Computed values

crystal; theory; volume per atom [Å^3/atom]
LiNbO3-type zinc metagermanate; r2SCAN; 9